Calculated properties

[PBEsol+SOC] elemental iron(10-10) surface (P6/mmm), 4.5 Å thin film: electron work function = 4.30 eV; vs experiment: Fe (bcc, Im-3m): work function 4.7 eV (photoelectric)
[WC] Ga4PdSc5(110) surface (P4/mmm), 4.7 Å thin film: electron work function = 3.40 eV
[DFT-HSE06] AsO4Pd(110) surface (I4_1md), 4.6 Å thin film: electron work function = 7.70 eV
[vdW-DF3-opt2] Sr2Cu (C2/m), (010) surface, 6.4 Å film: electron work function = 3.00 eV
[DFT-PBEsol] PtCu2Al (C2/m), (010) surface, 5.5 Å film: electron work function = 4.56 eV
[rMS-RPBEl] InZn3, (001) surface slab, approx. thickness 8 Å, Pb instead of the outermost In: electron work function = 4.04 eV
[DFT-HSE06] In2LaPd4(101) surface (I4/mmm), 4.4 Å thin film: electron work function = 4.27 eV
[DFT-HSE06] Ag2Mg3Rh(10-10) surface (P-3m1), 11.8 Å thin film: electron work function = 3.68 eV
[HSE12] Hf5N4(100) surface (I4/m), 14.2 Å thin film: electron work function = 2.72 eV
[DFT-HSE06] Ga3RhSc4(110) surface (P4/mmm), 4.7 Å thin film: electron work function = 3.76 eV
[DFT-r2SCAN] beta-LiSn(001) surface, 10.7 Å thin film: electron work function = 3.83 eV
[DFT-PBEsol] IrAu8 (I4/mmm), (110) surface, 12.2 Å film: electron work function = 5.25 eV
[DFT-r2SCAN] AuGe2LaPd, (100) surface slab, about 9 Å thick, orientation given in the ordered crystal's axes, with copper in place of the outermost gold: electron work function = 3.98 eV
[vdW-DF-cx] Al2Ni(100) surface (Immm), 7.8 Å thin film: electron work function = 4.39 eV
[DFT-r2SCAN] NiRu5(10-10) surface (R32), 5.3 Å thin film: electron work function = 4.57 eV
[DFT-r2SCAN] Co2NiSi5V(11-20) surface (P3m1), 5.6 Å thin film (remark: doubtful: the cells may differ in a second way, such as a distortion that only some of them made, so their differences needn't come from the stated change): electron work function = 4.84 eV